Q: What does vdW-DF-cx give for a neutral vacant Ba site in Ba2Pd4GaSb3 (P-4m2, No. 115) (vs. pure elements, 30 atoms/cell) (remark: doubtful: it includes the strain energy of another functional's geometry)?
A: The defect formation enthalpy ΔHf is 4.50 eV.

Task: estimate the MACE-MPA-0 (machine-learned potential) result for neutral interstitial O in SnGeSi12 (R3m, No. 160) (vs. pure elements, 56 atoms/cell) (remark: doubtful).
Answer: defect formation enthalpy ΔHf -2.59 eV